Q: What does DFT-r2SCAN give for CaAg5In in I-4m2?
A: The density of states within about 0.4 eV of the Fermi energy is 0.364 states/eV per atom.

Task: estimate the DFT-PBEsol result for Rb2MnF5 in P4/mmm (remark: doubtful).
Answer: theoretical largest gap near EF 1.212 eV

Task: estimate the PET-OMat-S (machine-learned potential) result for Pt2PdTe3Se3 in P31m (remark: doubtful: it includes the strain energy of another functional's geometry).
Answer: enthalpy of formation -0.37 eV per atom

Q: What does DFT (LDA) give for MnAgZn in P4/nmm?
A: The density of states within about 0.2 eV of the Fermi energy is 0.548 states/eV per atom.

Task: estimate the TPSSh result for a substitutional gold impurity at the silicon site (Au_Si) in Zn2SiO4-II (1 in 4).
Answer: theoretical largest gap near EF 1.161 eV, theoretical gap between the highest occupied and lowest unoccupied levels 0.987 eV, total magnetization of the cell 1 Bohr magnetons and maximum spin magnetic moment on a single atom 0.284 Bohr magnetons
When undoped Zn2SiO4 (willemite, R-3) is measured, the band gap is 5.4 eV.

Q: What does DFT-PBEsol give for a neutral Ru vacancy in YbRu2Si2 in I4/mmm (25-atom cell, from the pure elements)?
A: The energy of formation is 2.27 eV.

Q: What does DFT-PBEsol give for a substitutional yttrium impurity at the strontium site (Y_Sr) in orthorhombic SrCuO2 (1 in 8)?
A: The substitution energy is -1.50 eV.

Task: estimate the Stillinger-Weber (force field) result for Cd2ZnS2Te in P3m1.
Answer: bulk modulus 68 GPa

Q: What does HSEsol+SOC give for a (101)-oriented LaZnPO surface in P4/nmm (7.3 Å film)?
A: The E_vac − E_VBM is 3.33 eV.

Task: estimate the DFT-PBEsol result for a (100)-oriented Sc3Pt2Al surface in Immm (3.5 Å film).
Answer: work function φ 3.05 eV

Q: What does DFT-PBEsol give for neutral nickel on the palladium site (Ni_Pd) in PdNiIn2 in Fm-3m (32-atom cell)?
A: The density of states within about 0.4 eV of the Fermi energy is 0.453 states/eV per atom.

Q: What does DFT-PBEsol give for V substituting for Hf in GeHfO3 in R3m (1 in 9)?
A: The lattice parameter a is 5.726 Å, the c lattice constant is 7.228 Å, the ⟨dNN⟩ (dopant site, 6-fold coordination) is 1.974 Å and the relative change in volume per atom is -1.925 %.

Q: What does r2SCAN+D3(BJ)+SOC give for a substitutional magnesium impurity at the indium site (Mg_In) in LaPd9In2 in P4/mmm (1 in 4) (remark: doubtful: it includes the strain energy of another functional's geometry)?
A: The substitution energy is 0.13 eV.

Q: What does DFT-HSE06 give for a (010)-oriented V4W5 surface in C2/m (4.3 Å film)?
A: The density of states within about 0.2 eV of the Fermi energy is 0.959 states/eV per atom.

Task: estimate the DFT-r2SCAN result for a freestanding sheet of InSb2Te4.
Answer: lattice parameter a 4.307 Å and thickness d from the bottommost to the topmost atom 11.04 Å

Task: estimate the DFT-r2SCAN result for Sr12AgPt3 in R-3.
Answer: density of states within about 0.4 eV of the Fermi energy 0.703 states/eV per atom and E_mix (ref. Sr3Pt and Sr3Ag, both R-3c) -4.688 meV/atom